First-principles data

## Ba₂ScO₄ (#139), (001) face, thickness t = 6.6 Å
PBEsol results
E_surf: 0.5 J m-2

## Mg₄La₂PtCu (#38), Mn_Cu, 1 out of 4
HSE06 results
N(E) within ~0.4 eV of E_F: 0.469 states/eV per atom

## Y3RhGe3 (P-1)
r2SCAN results
a-axis length: 4.256 Å
lattice parameter b: 5.780 Å
c-axis lattice parameter: 13.17 Å

## Heusler TaNi₂Al, (110) face, thickness t = 10.5 Å
LDA results
remark: doubtful: it includes the strain energy of another functional's geometry
E_surf: 2.4 J m-2

## RbKAuBi (#40), Te_Bi, 1 out of 8
r2SCAN results
a-axis length: 6.934 Å
lattice parameter b: 7.994 Å
c-axis lattice parameter: 10.93 Å
mean dopant–neighbour distance over the 2 closest atoms: 3.025 Å
relative change in volume per atom: -0.021 %

## AgNiSO₄F (#2), Vac_F×, cell size N_atoms = 32
r2SCAN results
remark: doubtful: two programs disagree under PBEsol
net magnetic moment of the simulation cell (spin only): 1 Bohr magnetons

## Ca₂PtPd (#225), (110) face, thickness t = 9.7 Å
BEEF-vdW results
remark: doubtful: it includes the strain energy of another functional's geometry
E_surf: 0.8 J m-2

## ordered GeSe₀.₅Te₀.₅ (#26), nanosheet, 3-layer
rev-vdW-DF2 results
remark: doubtful: the cells may differ in a second way, such as a distortion that only some of them made, so their differences needn't come from the stated change
cleavage energy E_cl: 0.4 J m-2

## ordered Ga₀.₂₅Al₀.₇₅P₀.₅As₀.₅ (#160), Cuᵢ×, 32-atom cell, chemical potentials of the pure elements
AM05 results
remark: doubtful: it includes the strain energy of another functional's geometry
E_form: 1.7 eV

## strontium tungstate (SrWO₄), (010)-oriented slab, ~12 Å thick, indexed on the ordered crystal's axes, outermost O replaced by Se
WC results
VBM depth below vacuum: 5.7 eV

## ordered W₀.₈Mo₀.₂Si₂ (#12), (001) face, thickness t = 14.8 Å
MACE-MPA-0 (machine-learned potential) results
E_surf: 2.2 J m-2

## alpha-PbCl2-type manganese(II) fluoride, (001) face, thickness t = 6.9 Å
HSEsol results
remark: not the ground state
magnetic moment per atom: 1.7 Bohr magnetons per atom

## Co₂CuAl₃ (#123), (101) face, thickness t = 5.4 Å
r2SCAN results
remark: doubtful: the reference from which the result counts may be unsound
E_surf: 2.3 J m-2

## IrPt₂S₆ (#12)
HSE06+D3(BJ) results
remark: doubtful: it includes the strain energy of another functional's geometry
ΔH_f: -0.5 eV atom⁻¹

## InAlS2 (C2), (100) surface, 20.0 Å film
HSEsol results
conduction band minimum below the vacuum level: 3.3 eV

## YRuGa₅ (#123), Ag_Ru, 1 out of 4
r2SCAN-L results
remark: doubtful: it includes the strain energy of another functional's geometry
ΔE_sub: 1.6 eV

## CrCo₃ (#123), Ir_Co (next to 8 Co and 4 Cr), 1 out of 24
r2SCAN results
remark: doubtful
a-axis length: 2.518 Å
c-axis lattice parameter: 7.255 Å
mean dopant–neighbour distance over the 12 closest atoms: 2.578 Å
relative change in volume per atom: 5.254 %

## ordered ZnS₀.₇₅Se₀.₂₅ (#186), Bi_Se, 1 out of 6
TASK results
remark: doubtful: the moment doesn't fit the electron count, so bands are partly filled on this k-mesh
net magnetic moment of the simulation cell (spin only): 0.750 Bohr magnetons
highest spin magnetic moment among all atomic sites: 0.237 Bohr magnetons

## La₂Cu₄AsP₂ (#20)
PET-OMat-S (machine-learned potential) results
ΔH_f: -0.7 eV atom⁻¹

## Mo₄GaGeC₂ (#187)
vdW-DF3-opt1 results
remark: doubtful: it includes the strain energy of another functional's geometry
ΔH_f: -0.2 eV atom⁻¹

## LaPtSbO₆ (#149)
r2SCAN results
a-axis length: 5.274 Å
c-axis lattice parameter: 5.214 Å

## ordered AlAs₀.₂₅Sb₀.₇₅ (#156), (112̄0) face, thickness t = 10.6 Å
LAK results
conduction band minimum below the vacuum level: 3.6 eV

## SrMg₂Ag₂Sn₂ (#166), (101̄0) face, thickness t = 4.1 Å
r2SCAN results
average nearest-neighbor distance: 2.811 Å
vertical distance between the film's topmost and bottommost nuclei: 3.647 Å
closest atom–atom distance: 2.618 Å

## B₄P₃As (#156), (112̄0) face, thickness t = 6.5 Å
optPBE-vdW results
conduction band minimum below the vacuum level: 4.5 eV